First-principles data

Within PBEsol against the same mixture relaxed again, BaLaO (space group P4/nmm) (compare: mixture) is found to have a PBEsol energy relative to the mixture of competing phases of 74 meV atom⁻¹.
Pd<sub>5</sub>Ga<sub>3</sub> (space group Pbam) (compare: mixture) was studied in PBEsol against the same mixture relaxed again, where its PBEsol energy relative to the mixture of competing phases equals 9 meV atom⁻¹.
phoenicochroite (dilead chromate oxide) (compare: mixture) was studied in PBEsol against the same mixture relaxed again, where its PBEsol energy relative to the mixture of competing phases equals -315 meV atom⁻¹.
Within PBEsol against the same mixture relaxed again, In<sub>6</sub>WO<sub>12</sub> (space group R-3) (compare: mixture) is found to have a PBEsol energy relative to the mixture of competing phases of 6 meV atom⁻¹.
Ni<sub>4</sub>Sb<sub>3</sub>Te<sub>5</sub> (space group R3) (compare: mixture) was studied in PBEsol against the same mixture relaxed again, where its PBEsol energy relative to the mixture of competing phases equals 21 meV atom⁻¹.